| crystal | symmetry | system | functional | remark | result | expt. |
|---|---|---|---|---|---|---|
| MoTaS3Se | P-6m2, No. 187 | on the lattice of MoReS3Se | PBE+D3(BJ) | doubtful: the average over energy may be far from the value at the Fermi level itself, and can even change the other way | near-Fermi-level density of states (DOS, window half-width ≈ 0.4 eV) 0.401 states/eV per atom | - |
| HfNbC2 | R-3m, No. 166 | - | PBE | - | near-Fermi-level density of states (DOS, window half-width ≈ 0.2 eV) 0.321 states/eV per atom; mean magnitude of the group velocity on the Fermi surface 6.299 10⁵ m/s | - |
| Sn5C3Ge2 | P3m1, No. 156 | - | PET-MAD-S 1.6 (machine-learned potential) | without LO-TO splitting | highest optical phonon frequency at Γ 624 1/cm | - |
| PbSi | I-4m2 | - | PBE | - | atomic volume 25 Å^3/atom | - |
| TiTaRu2 | P4/mmm, No. 123 | +1% biaxial strain in the (001) plane, other dimensions held | PBEsol | - | mean magnitude of the group velocity on the Fermi surface 3.084 10⁵ m/s; energy relative to the unstrained structure 4.607 meV per atom; average of the two in-plane principal stresses (tension taken as positive) 5.040 GPa | - |
| CdI2-type HfSe2 | - | -3% biaxial strain in the (0001) plane | MACE-MPA-0+D3(BJ) (machine-learned potential) | - | atomic volume 23 Å^3/atom | - |
| ordered Ru2Si0.5Ge0.5 | P-6m2, No. 187 | - | PBE | - | theoretical band gap Eg 0.0 eV | - |
| VHf2Se6 | P-3m1, No. 164 | - | rev-vdW-DF2 | - | near-Fermi-level density of states (DOS, window half-width ≈ 0.2 eV) 0.299 states/eV per atom; spin polarisation near the Fermi level 66.29 %; maximum site-projected spin moment 1.274 Bohr magnetons | - |
| Ta2CN | P-6m2 | +2.4% uniaxial strain along [0001] | BLYP | - | near-Fermi-level density of states (DOS, window half-width ≈ 0.2 eV) 0.559 states/eV per atom; mean magnitude of the group velocity on the Fermi surface 3.635 10⁵ m/s; energy relative to the unstrained structure 14.06 meV per atom; stress along the uniaxial loading direction (positive for tension) 15.83 GPa | - |
| Ga2Al3P4As | R3m, No. 160 | - | PET-OMAD-S (machine-learned potential) | - | shear modulus (VRH average) 41.56 GPa; E_Hill 105.8 GPa; elastic constant C11 142.0 GPa; elastic constant C12 50.16 GPa; elastic constant C13 40.78 GPa; elastic constant C33 151.3 GPa | - |
| rutile-type SiO2 | - | at 8 GPa | PBEsol | - | a-axis lattice constant 4.151 Å; unit cell dimension c 2.669 Å; ρ_calc 4.339 g/cm^3; mean distance to the closest neighbouring atom 1.758 Å; minimum first-shell coordination distance d_min of O 1.758 Å; d_max from O to its first coordination shell 1.790 Å | SiO2 (rutile, P42/mnm) at ambient pressure: a = 4.177, c = 2.665 Å (300 K); SiO2 (stishovite, P42/mnm) at ambient pressure: density = 4.287 g/cm³ (X-ray density) |
| ordered ReS1.5Se0.5 | - | atomically thin sheet | HSE06 | doubtful: this k-mesh is coarse for a metal | work function 5.0 eV | - |